First-principles data

When zinc metatitanate (ZnTiO<sub>3</sub>) [Cmc2<sub>1</sub>] is calculated with GGA-PBEsol, the static dielectric constant is 119.7. In the lab, ZnTiO3 (R-3) shows a static permittivity of 19 (microwave dielectric resonator).
We ran PET-OMat-S (machine-learned potential) on Ag<sub>2</sub>ZnIn<sub>2</sub>Se<sub>4</sub>S [Cm] and found that its formation energy is -0.48 eV/atom.
When La<sub>2</sub>PtCu [Amm2] (-3.6% biaxial strain parallel to (100), zero out-of-plane strain) is calculated with GGA-PBEsol, the lowest optical phonon at the zone centre (negative if imaginary) is 65.90 cm⁻¹.
When La<sub>2</sub>AuCuGe<sub>2</sub> [P-6m2] is calculated with HISS+SOC, the volume is 23.0 Å³/atom.
We ran PBEsol+U on corundum-type V2O3 [R-3c] (-3.6% biaxial strain in the (10-10) plane) and found that its net magnetic moment is 0.80 μB/atom.
When Sn<sub>3</sub>Ge<sub>4</sub>C [P3m1] (external pressure of 1.5 GPa) is calculated with SevenNet-0 (machine-learned potential) (remark: doubtful: it relaxed to a cell whose proportions differ from the given one's by over 8%), the volume is 23.4 Å³/atom.
When PdAl3 [P21/m] is calculated with r²SCAN, the density of states within about 0.2 eV of the Fermi level is 0.306 states/eV per atom.
We ran r²SCAN on BaMgZrSe4 [P4/nbm] (+2.4% biaxial strain in the (001) plane, other dimensions held) (remark: without LO-TO splitting) and found that its highest zone-center phonon frequency is 334 cm-1.
We ran r²SCAN on Ba<sub>3</sub>CoN<sub>2</sub>O [P4/mmm] and found that its formation energy is -1.20 eV/atom.
When Sr<sub>2</sub>Ag<sub>3</sub>AuAl<sub>6</sub> [P-6m2] is calculated with GGA-PBEsol, the volume is 19.7 Å³/atom.
We ran GGA-PBEsol on Mo<sub>5</sub>PtAl<sub>2</sub> [P-4m2] and found that its bulk modulus is 232 GPa.
We ran r²SCAN on ZnTa<sub>3</sub>B<sub>8</sub> [P6/mmm] and found that its volume is 9.3 Å³/atom.
We ran r²SCAN on Rb<sub>2</sub>Sc<sub>2</sub>F<sub>4</sub>Br<sub>3</sub>Cl [I4mm] (ε<sub>biax</sub> = -3% in the (001) plane) (remark: without LO-TO splitting) and found that its highest zone-center phonon frequency is 659 cm-1.
When Ca<sub>2</sub>Rh<sub>2</sub>Zn [Immm] is calculated with r²SCAN, the volume is 20.0 Å³/atom.
When NaIH6 [R-3m] is calculated with GGA-PBEsol (remark: without LO-TO splitting), the highest zone-center phonon frequency is 1584 cm-1.
We ran GGA-PBEsol on B2NP [R3m] (remark: without LO-TO splitting) and found that its highest zone-center phonon frequency is 1071 cm-1.